{"compound": "BiSeBr", "space_group": "P63mc", "system": "freestanding sheet, 3 layers", "method": "MS2", "remark": "doubtful", "ionisation energy [eV]": 6.62}
{"compound": "Zr6CO2", "space_group": "P-31m", "method": "vdW-DF3-opt1", "density of states within about 0.4 eV of the Fermi energy [states/eV per atom]": 0.858}
{"compound": "Cu4ScInAl2Se8", "space_group": "Amm2", "method": "DFT-r2SCAN", "V/N [A^3/atom]": 22.9}
{"compound": "NaLiO2", "space_group": "Cm", "method": "DFT-HSE06", "calculated band gap [eV]": 3.45}